First-principles data

GeHfO8SnW (space group Imm2, #44) by GGA-PBE (remark: doubtful: it includes the strain energy of another functional's geometry) => formation energy referenced to the Immm phases of HfSn2GeO8 and HfW2GeO8 19.93 meV per atom